compound  symmetry  theory  volume [Å3/atom]
hexagonal YFI2  P6_3/mmc  HSE06+D3  28.7